DFT results

r²SCAN+rVV10 predicts that the PdCoO<sub>2</sub>(0001)/Rh(111) interface, fit 2 has a work of interfacial separation of 5.06 J m⁻², a minimum distance across the interface d<sub>min</sub> of 2.73 angstrom and a contact potential difference (CPD) of -0.348 eV. HSE06 with spin–orbit coupling predicts that the Ga<sub>0.5</sub>In<sub>0.5</sub>As/Al<sub>0.625</sub>In<sub>0.375</sub>As interface, (001) orientation, at the in-plane lattice constant of InP has a conduction band offset ΔE<sub>c</sub> (positive if lower in the first layer) of 0.667 eV, a valence band offset ΔE<sub>v</sub> (positive if lower in the second layer) of 0.292 eV, a theoretical energy gap of the first layer of 0.652 eV and a theoretical energy gap of the second layer of 1.61 eV. r²SCAN+rVV10 gives Fm-3m NaCl(100) on F-43m CdSe(100) a work of interfacial separation of 0.267 J m⁻², a minimum distance across the interface d<sub>min</sub> of 2.82 angstrom and an interface dipole (ID) of -0.492 eV. r²SCAN+rVV10 predicts that the Au(110)/PbF<sub>2</sub>(110) interface has a minimum distance across the interface d<sub>min</sub> of 2.54 angstrom and an interface dipole (ID) of 1.14 eV. HSE06 with spin–orbit coupling gives In0.8125Ga0.1875As/In0.4375Al0.125Ga0.4375As on InP(001) a conduction band offset ΔE<sub>c</sub> (positive if lower in the first layer) of 0.285 eV, a valence band offset ΔE<sub>v</sub> (positive if lower in the second layer) of 0.131 eV, a theoretical energy gap of the first layer of 0.421 eV and a theoretical energy gap of the second layer of 0.837 eV. r²SCAN+rVV10 predicts that the bcc W(100)/LaCuO<sub>2</sub>(01-12) interface has a minimum distance across the interface d<sub>min</sub> of 1.94 angstrom and an interface dipole (ID) of 1.35 eV. r²SCAN+rVV10 predicts that Cmcm ZrGe2(010) on Fm-3m MgO(100) has a minimum distance across the interface d<sub>min</sub> of 2.24 angstrom and an interface dipole (ID) of 1.60 eV. r2SCAN predicts that hafnium germanide (HfGe) in Cmcm has a V/N of 18.1 Å³ per atom. r²SCAN+rVV10 predicts that Fm-3m BaF2(111) on P63mc MgTe(10-10) has a work of interfacial separation of 0.828 J m⁻², a minimum distance across the interface d<sub>min</sub> of 1.90 angstrom and an interface dipole (ID) of -1.31 eV. r2SCAN predicts that zirconium tantalum gallium carbide (ZrTa<sub>2</sub>GaC<sub>2</sub>) in P6<sub>3</sub>/mmc has a V/N of 13.8 Å³ per atom. r²SCAN+rVV10 with HSE06 band edges gives a CaSe(100)/Bi<sub>2</sub>Al<sub>4</sub>O<sub>9</sub>(100) stack a valence band offset ΔE<sub>v</sub> (positive if lower in the substrate) of 0.532 eV and a conduction band offset ΔE<sub>c</sub> (positive if lower in the substrate) of -0.481 eV. r2SCAN gives intermetallic YSc<sub>2</sub>Hf<sub>6</sub>Al<sub>3</sub> in P4/mmm a maximum local magnetic moment of 0.28 μB, a μ_0M_s of 0.00 T, an absolute value of the spin polarization at E<sub>F</sub> of 0.00 % and an energy of the lowest non-ferromagnetic order relative to the ferromagnetic state of -6 meV per magnetic atom. HSE06 with spin–orbit coupling gives the Al<sub>0.9375</sub>In<sub>0.0625</sub>N/AlN interface, (0001) orientation, at the in-plane lattice constant of GaN a conduction band offset ΔE<sub>c</sub> (positive if lower in the first layer) of 0.409 eV, a theoretical energy gap of the first layer of 4.72 eV and a theoretical energy gap of the second layer of 5.08 eV. r2SCAN predicts that B<sub>2</sub>Hf<sub>3</sub>N<sub>2</sub> in P6<sub>3</sub>/mmc has an incompressibility of 266 GPa. r²SCAN+rVV10 predicts that the NbGa<sub>3</sub>(001)/cubic ZnS(100) interface (remark: this method failed a lab check: work of separation) has a work of interfacial separation of 1.68 J m⁻². r²SCAN+rVV10 gives the BaO(100)/Cu<sub>3</sub>NbS<sub>4</sub>(100) interface a minimum distance across the interface d<sub>min</sub> of 1.83 angstrom.